r2SCAN + Boltzmann transport with a constant relaxation time gives orthorhombic V$_{2}$P (Pnma) (DFT-r2SCAN optimised structure, b$_{0}$ < a$_{0}$ < c$_{0}$) (remark: this method missed its lab check on Hall coefficients for a constant mean free path) a 295 K ordinary Hall coeff. (low field, B along a, − for electrons, + for holes) of -1.69 ×10⁻¹⁰ m³/C, a low-field ordinary Hall constant at 295 K for a field applied along the b direction (positive if hole-like) of -3.01 ×10⁻¹⁰ m³/C, a R$_{H}$ (ordinary, B → 0, B ∥ c, T = 295 K, negative if electron-like) of -1.97 ×10⁻¹⁰ m³/C and a 295 K ordinary Hall coeff. (low field, avg. over directions, − for electrons, + for holes) of -2.22 ×10⁻¹⁰ m³/C. HSE06 predicts that the point defect W$_{In}$ in monoclinic InGaZnO$_{4}$ (P2/m) (cation-ordered supercell, global-minimum configuration found per charge state) (remark: a doubtful state; not checked against measurements) has a variation in defect formation energy with Fermi level at the top of the valence band, charge state +3, isotropic volume change of -1.5% of 170 meV, a variation in defect formation energy with Fermi level at the top of the valence band, charge state +3, isotropic volume change of +1.5% of -186 meV, a ΔE$_{form}$ (-2% biaxial strain, (001) plane, q = +3, E$_{F}$ at VBM) of -624 meV, a ΔE$_{form}$ (+2% biaxial strain, (001) plane, q = +3, E$_{F}$ at VBM) of 446 meV, a change in defect formation energy at -1% strain under uniaxial stress along [100], charge state +3, Fermi level at the VBM of -22 meV and a change in defect formation energy at +1% strain under uniaxial stress along [100], charge state +3, Fermi level at the VBM of 8 meV. ωB97M-V with measured sublimation enthalpies and rev-vdW-DF2's formation energy of the solid gives the reaction 5/4 [Al(N(CH3)2)3]2(g) + NiCp(NO)(g) + 1/10 H2(g) → NiAl(s) + 1/2 Al(N(CH3)2)3(g) + AlCp(g) + 3/5 HN(CH3)2(g) + 27/5 CH3NCH2(g) + NH3(g) + H2O(g) (remark: this method missed its lab check) a reaction enthalpy at 298 K of 5.17 eV. a collision-limit estimate on ωB97M-V//PBE0-D3(BJ) predicts that the gas-phase reaction BF3(SMe2) → BF3 + Me2S (remark: not checked against measurements; at the collision or kT/h limit) has a log₁₀ of the upper-bound high-pressure-limit rate coefficient in s⁻¹ at 200 °C of 13.0. r2SCAN with HSE06 band edges gives Ni on Ga's site in zinc-blende GaAs (F-43m) (in the growth that favours it most, with chemical potentials relative to the elements of -0.36 eV for Ni and -0.67 eV for Ga) (remark: not checked against measurements) a defect formation energy of the 0 charge state for E$_{F}$ at the valence band edge of 1.42 eV, a defect formation energy of the -1 charge state for E$_{F}$ at the valence band edge of 1.87 eV, a defect formation energy of the -2 charge state for E$_{F}$ at the valence band edge of 3.08 eV and a defect formation energy at mid-gap of 1.19 eV. HSE06-D3(BJ) on r2SCAN+rVV10 geometries gives one H2O molecule on free-standing pristine monolayer 1H-MoS2 (in the van der Waals well) a calculated E$_{g}$ at Γ (81-atom periodic sheet) of 2.17 eV. PBEsol gives gadolinium- and gallium-doped Pca2_1 Hf$_{0.5}$Zr$_{0.5}$O$_{2}$ with the two dopants on 3.12% and 3.12% of the cation sites respectively and 1.56% of the O sites vacant for charge compensation (zero stress, one Hf$_{15}$Zr$_{15}$GdGaO$_{63}$ SQS supercell, coherent switching, oxygen moving across the cation planes, Pbcm pathway) (remark: the same calculation in r2SCAN+rVV10 missed its lab check; real films switch at far lower fields) an intrinsic E$_{c}$ from the steepest slope of the path (forward) of 15.5 MV/cm and an intrinsic E$_{c}$ from the steepest slope of the path (backward) of 15.1 MV/cm. HSE06//r2SCAN+rVV10 predicts that HCl-dosed m-HfO$_{2}$($\bar{1}$11), initially clean, at an uptake of 10.7 HCl nm⁻² (lateral cell area of 1.31 nm²) (remark: a rebuilt layer, which a real surface needn't reach) has a VBM of the upper half of the slab vs. vacuum of -8.87 eV and a CBM of the slab's upper half vs. vacuum of -4.18 eV.